Simulation summary

We ran PET-OMat-S (machine-learned potential) on the (110) surface of Ru₂NbTi [No. 123] (8.7 Å thick film) and found that its surface energy per unit area is 2.3 J m⁻².
When the (101) surface of CoTa₂ [No. 140] (7.7 Å thick film) is calculated with revPBE (remark: doubtful: it includes the strain energy of another functional's geometry), the surface energy per unit area is 2.9 J m⁻².
When the (11-20) surface of MoRu [P-6m2] (5.5 Å film) is calculated with DFT-PBE, the surface energy per unit area is 2.6 J m⁻².
We ran DFT-PBEsol on the (100) surface of InGa2Sb3 [I-4m2] (8.8 Å film) and found that its surface energy per unit area is 0.5 J m⁻².
We ran DFT (r2SCAN) on the (001) surface of cassiterite (tin dioxide) (6.5 Å thick film) (remark: doubtful: it includes the strain energy of another functional's geometry) and found that its surface energy per unit area is 2.1 J m⁻².
Experiment gives Co (Fm-3m) a mean surface energy of 2.282 J/m² (high temperature, near melting point). We ran DFT-PBEsol on the (110) surface of Co [Fm-3m] (7.5 Å film) (remark: doubtful: it includes the strain energy of another functional's geometry) and found that its surface energy per unit area is 2.9 J m⁻².
When the (110) surface of Pb3S2Se [I4/mmm] (11.9 Å film) is calculated with PET-OMat-S (machine-learned potential), the surface energy per unit area is 0.1 J m⁻².
When the (112̄0) surface of rhombohedral lanthanum aluminate [No. 167] (10.7 Å thick film) is calculated with PBE+D3 (remark: doubtful: it includes the strain energy of another functional's geometry), the surface energy per unit area is 1.7 J m⁻².